With PET-OMat-S (machine-learned potential), we obtain for the (10-10) face of AuPd2Sc3Mg3 (P-62m) (18.7 Å slab) a surface energy per unit area of 1.05 J/m^2.